First-principles data

scalar-relativistic PBE0 run on silicon–tellurium neutral-atom pair in isolation, state: lowest found, energy reference: free atoms (remark: not checked against measurements) finished: interatomic potential at 2 Å = -3.543 eV
scalar-relativistic Hartree-Fock run on oxygen–cesium neutral-atom pair in isolation, state: lowest found, energy reference: free atoms (remark: not checked against measurements) finished: interatomic potential at 0.2 Å = 8003.5 eV, interatomic potential at 0.25 Å = 4934.1 eV, interatomic potential at 0.3 Å = 3263.6 eV, interatomic potential at 0.35 Å = 2279.8 eV, interatomic potential at 0.4 Å = 1636.4 eV, interatomic potential at 0.45 Å = 1189.4 eV
scalar-relativistic ωB97M-V run on tin–iridium neutral-atom pair in isolation, state: lowest found, energy reference: free atoms (remark: not checked against measurements) finished: interatomic potential at 0.9 Å = 478.4 eV, interatomic potential at 1 Å = 302.6 eV
scalar-relativistic PBE0 run on magnesium–bromine neutral-atom pair in isolation, state: lowest found, energy reference: free atoms (remark: not checked against measurements) finished: interatomic potential at 2 Å = -1.922 eV, interatomic potential at 2.2 Å = -2.750 eV
scalar-relativistic LDA run on calcium–zirconium neutral-atom pair in isolation, state: lowest found, energy reference: free atoms (remark: not checked against measurements) finished: interatomic potential at 0.6 Å = 822.3 eV, interatomic potential at 0.7 Å = 503.7 eV, interatomic potential at 0.8 Å = 314.9 eV, interatomic potential at 0.9 Å = 196.4 eV, interatomic potential at 1 Å = 126.6 eV, interatomic potential at 1.1 Å = 82.87 eV
scalar-relativistic ωB97M-V run on an isolated pair of neutral Ir and Au atoms, lowest electronic state found, relative to the separate atoms (remark: not checked against measurements) finished: interatomic potential at 1 Å = 332.5 eV, interatomic potential at 1.1 Å = 206.8 eV
scalar-relativistic MP2 run on sodium–manganese neutral-atom pair in isolation, state: lowest found, energy reference: free atoms (remark: not checked against measurements) finished: interatomic potential at 1 Å = 55.76 eV, interatomic potential at 1.1 Å = 36.85 eV, interatomic potential at 1.2 Å = 24.62 eV, interatomic potential at 1.3 Å = 16.75 eV, interatomic potential at 1.4 Å = 11.58 eV, interatomic potential at 1.5 Å = 8.649 eV
scalar-relativistic MP2 run on an isolated pair of neutral Zn and W atoms, lowest electronic state found, relative to the separate atoms (remark: not checked against measurements; lacks spin-orbit coupling, which matters here; less sure, as one determinant describes the pair poorly) finished: interatomic potential at 1.6 Å = 12.16 eV
scalar-relativistic MP2 run on boron–manganese neutral-atom pair in isolation, state: lowest found, energy reference: free atoms (remark: not checked against measurements; far from CCSD(T), as second order isn't enough) finished: interatomic potential at 1.4 Å = -0.127 eV
scalar-relativistic Hartree-Fock run on potassium–silver neutral-atom pair in isolation, state: lowest found, energy reference: free atoms (remark: not checked against measurements) finished: interatomic potential at 0.6 Å = 932.2 eV, interatomic potential at 0.7 Å = 548.7 eV, interatomic potential at 0.8 Å = 324.8 eV, interatomic potential at 0.9 Å = 200.2 eV, interatomic potential at 1 Å = 128.8 eV, interatomic potential at 1.1 Å = 85.64 eV
scalar-relativistic LDA run on helium–iridium neutral-atom pair in isolation, state: lowest found, energy reference: free atoms (remark: not checked against measurements) finished: interatomic potential at 0.1 Å = 9429.8 eV, interatomic potential at 0.125 Å = 6432.0 eV, interatomic potential at 0.15 Å = 4582.8 eV, interatomic potential at 0.2 Å = 2534.2 eV, interatomic potential at 0.25 Å = 1542.3 eV, interatomic potential at 0.3 Å = 1010.3 eV
scalar-relativistic Hartree-Fock run on hydrogen–bromine neutral-atom pair in isolation, state: lowest found, energy reference: free atoms (remark: not checked against measurements) finished: interatomic potential at 1.2 Å = -1.947 eV
scalar-relativistic MP2 run on molybdenum–xenon neutral-atom pair in isolation, state: lowest found, energy reference: free atoms (remark: not checked against measurements) finished: interatomic potential at 2.6 Å = 0.690 eV, interatomic potential at 2.8 Å = 0.310 eV, interatomic potential at 3 Å = 0.128 eV, interatomic potential at 3.25 Å = 0.023 eV, interatomic potential at 3.5 Å = -0.021 eV
scalar-relativistic CCSD(T) run on technetium–antimony neutral-atom pair in isolation, state: lowest found, energy reference: free atoms (remark: not checked against measurements) finished: interatomic potential at 2.2 Å = -1.056 eV, interatomic potential at 2.4 Å = -1.583 eV
scalar-relativistic MP2 run on krypton–zirconium neutral-atom pair in isolation, state: lowest found, energy reference: free atoms (remark: not checked against measurements) finished: interatomic potential at 2.4 Å = 1.111 eV, interatomic potential at 2.6 Å = 0.590 eV, interatomic potential at 2.8 Å = 0.360 eV, interatomic potential at 3 Å = 0.248 eV
scalar-relativistic r2SCAN run on selenium–rhenium neutral-atom pair in isolation, state: lowest found, energy reference: free atoms (remark: not checked against measurements; lacks spin-orbit coupling, which matters here) finished: interatomic potential at 1 Å = 198.8 eV, interatomic potential at 1.1 Å = 125.4 eV, interatomic potential at 1.2 Å = 79.57 eV, interatomic potential at 1.3 Å = 49.85 eV, interatomic potential at 1.4 Å = 30.13 eV, interatomic potential at 1.5 Å = 17.38 eV